Computed values

When the etch step (*CH2)SiF3 + HF(g) → *CH3 + SiF4(g) (HF breaking the last Si-C back bond) on α-cristobalite SiO2(101) at a single-silanol coverage of 4.9 groups/nm² (1.63 nm² cell) is calculated with HSE06-D3(BJ)//r2SCAN+rVV10 (remark: not checked against measurements), the adsorption energy E_ads before reaction (negative = exothermic) is -0.58 eV, the reaction energy ΔEr (free reactants → free products) is -0.93 eV, the energy change on forming the adsorbed products from the separated reactants is -1.15 eV and the desorption energy of the gas-phase product is 0.21 eV. When the reaction N-H* + TiCp(NMe2)3 → N-Ti(C5H5)(NMe2)2* + HNMe2 (first ligand exchange) on β-Si3N4(0001) functionalized with 6.0 NH2 and 6.0 NH per square nanometer (1.50 nm² cell) is calculated with rev-vdW-DF2//r2SCAN+rVV10 (remark: not checked against measurements), the adsorption energy E_ads of the reactant (negative = exothermic) is -0.70 eV, the reaction energy after byproduct desorption, relative to the separated reactants is 0.18 eV, the reaction energy at the best site found, after byproduct desorption and relative to the separated reactants is -0.19 eV and the pre-desorption reaction energy E_rxn (vs. separated reactants) is 0.79 eV.